Simulation summary

Compound & Symmetry & Method & Result \\
\hline
sodium barium silver antimonide (Na$_2$BaAg$_2$Sb$_2$) & R$\bar{3}$m & r2SCAN+rVV10 & mean atomic volume 27.4 Å³/atom \\
NaY(BH$_4$)$_4$ & C222$_1$ & r2SCAN shifted to the HSE06 gap & n$_∞$ 1.55; optical permittivity ε$_{opt}$ 2.41; RI at 589 nm 1.57; Δn(λ → ∞) 0.002; birefringence (λ = 589 nm) 0.002; constringence 42 \\
Ag$_3$ReBr$_2$F$_6$ & C2/m & r²SCAN & energy above the hull (EAH) 0.0 meV per atom; atomisation energy per atom 3.55 eV per atom; crystallographic density D$_x$ 5.78 g cm⁻³; formation energy with SOC -1.539 eV per atom \\
barium calcium iron oxide (Ba$_3$CaFe$_2$O$_9$) & P6$_3$/mmc & r2SCAN+U & average QTAIM charge of Ba 1.61 e; average QTAIM charge of Ca 1.56 e; average QTAIM charge of Fe 1.97 e; average QTAIM charge of O -1.15 e \\
intermetallic Mg$_2$PtAl$_6$ & P$\bar{3}$m1 & r²SCAN & EFG tensor eigenvalue V$_{zz}$ for Mg 0.66 ×10²¹ V/m²; EFG asymmetry (Mg) 0.00; unsigned quadrupole coupling constant (QCC) of Mg 3.16 MHz; highest Mg NQR frequency 0.948 MHz; EFG tensor eigenvalue V$_{zz}$ for Al 1.12 ×10²¹ V/m²; EFG asymmetry (Al) 0.57 \\
intermetallic SrNi$_5$Sn$_3$ & Cmcm & r²SCAN & DOS at E$_F$ 0.56 per eV per atom \\
molybdenum aluminum germanide (Mo$_{12}$AlGe$_3$) & Pmmm & r²SCAN & absorption cross section per unit volume of a small sphere in water from 400 to 700 nm 8.6 μm²/μm³; absorption cross section per unit volume of a small sphere in water from 700 to 1350 nm 4.0 μm²/μm³ \\
intermetallic Pt$_2$TlSn & Pmmn & r²SCAN & real relative permittivity (n² − k²) at 633 nm -5.8; imaginary part of the dielectric function at 633 nm 15 \\
K5H3F2 & C2/m & r²SCAN & shortest K–F distance 2.69 Å; shortest K–H distance 2.73 Å \\
gold rhodium oxide (AuRhO$_2$) & P6$_3$/mmc & r2SCAN shifted to the HSE06 gap & refractive index perpendicular to the c axis at 589 nm 3.72; refractive index along the c axis at 589 nm 3.38 \\
ordered Zr$_{0.75}$Ti$_{0.25}$Rh & P4/mmm & r²SCAN & bandwidth of hyperbolic dispersion 0.00 eV; avg. Im ε$_{inter}$ for λ from 800 to 2500 nm 40 \\
BaAl(BO$_3$)F$_2$ & P$\bar{6}$2c & r²SCAN & linear pressure coefficient of E$_g$ 110 meV/GPa; computed band-gap deformation potential dE_g/d ln V -8.26 eV; computed V(∂E$_g$^dir/∂V) -7.39 eV; K 74.8 GPa \\